SiO2/Si(111) stack, Si atom (bonded to 4 Si at 2.36 to 2.42 Å; 2.4 Å from the defect's centre; 1.5 Å into the Si from the interface) at a Si vacancy (charge -1; spin moment 1 μB; 0.9 Å into the Si from the interface) in a stack
functional: PBEsol ΔSCF on HSE06 geometries
remark: atoms' shifts narrowly missed their lab check; one small model of the interface; the mean of any spin-split line; the carrier is trapped on other atoms nearby; the frozen core made Si's shifts 12% too large in test molecules
ΔBE (Si 2p, same atom, with defect minus without): -0.35 eV

diamond cubic Si [#227], Pt–Na defect pair (Pt_Si–Na_i), charge -1, atom: Si with 3 Si at 2.28 to 2.48 Å, 1 Pt at 2.36 Å and 1 Na at 2.54 Å, 2.4 Å from the defect
functional: r2SCAN ΔSCF
remark: such values missed their lab check; the ground state's spin is unsure; one k-point can split like atoms by about 0.3 eV; the frozen core may make Si's shifts 10 to 20% too large
Si 2p binding energy shift with respect to the pristine bulk: -0.55 eV
initial-state term of ΔEB(Si 2p) (defective minus perfect crystal): -0.41 eV
final-state contribution to the Si 2p core-level shift relative to the perfect crystal: -0.14 eV